Calculated properties

| compound | system | method | μ_tot [D] | mean static electronic polarisability [Å³] |
|---|---|---|---|---|
| gaseous (CH2SiCl2)2 | name: 1,1,3,3-tetrachloro-1,3-disilacyclobutane | ωB97M-V without VV10//ωB97X-D3(BJ) | 0.04 | 18.3 |